We ran HSE06 on monoclinic Y2AlCrO6 (10-1) in P21/c (terminated by 2 O, with O beneath, from the bulk band edges) and found that its ionization potential is 6.35 eV.
We ran r²SCAN on the (10-2) surface of Rb2LiLa(BO3)2 in P21/c (ending in Li over O, from the bulk band edges) and found that its ionization potential is 4.81 eV.
When orthorhombic SrSc2S4 (101) in Pnma (S-terminated, with ScS beneath, from the bulk band edges) is calculated with HSE06, the ionization potential is 6.42 eV.
When the (001) surface of Sn2Se3 in Pnma (ending in Se over Sn, from the bulk band edges) is calculated with r2SCAN+rVV10, the ionization potential is 5.21 eV.